At the PBEsol level, the LiFe2ZnAs2(110) surface (Pmma) (d_slab = 5.8 Å) (remark: doubtful) shows a WF of 4.5 eV.

At the PBEsol level, the RuIrNiCu(110) surface (Pmm2) (d_slab = 4.4 Å) shows a WF of 5.1 eV.

At the r2SCAN+SOC level, a (111)-oriented surface of W (tungsten) (Im-3m) (d_slab = 15.6 Å) shows a WF of 4.3 eV. Experiment gives it a work function of 4.46 eV (single crystal, (111) face, field emission).

At the PBEsol level, the HfLiGa(11-20) surface (P-6m2) (d_slab = 6.6 Å) shows a WF of 3.7 eV.

According to PBEsol, the Cu2Sb-type diiron arsenide(100) surface (d_slab = 9.2 Å) has a WF of 4.6 eV.

At the PBE level, a (110) film of ScRu (about 9 Å thick, with Ti for the outermost Sc) shows a WF of 4.4 eV.

At the r2SCAN+rVV10 level, the MgSc2Ga2(100) surface (P4/mbm) (d_slab = 3.6 Å) shows a WF of 3.4 eV.

At the PBEsol level, the (101) surface of RuSn2 (I4/mcm) (10.6 Å film) shows a WF of 4.5 eV.

According to LDA, the (10-10) surface of Ti2CrN3 (P-3m1) (10.3 Å film) has a WF of 3.6 eV.

At the revPBE level, the MoCo2B4(100) surface (Immm) (d_slab = 7.6 Å) shows a WF of 5.1 eV.

At the rVV10 level, the AlCu(001) surface (C2/m) (d_slab = 4.3 Å) shows a WF of 4.7 eV.

At the r²SCAN level, the (100) surface of Pt2GeSi (Pmma) (7.4 Å film) shows a WF of 5.0 eV.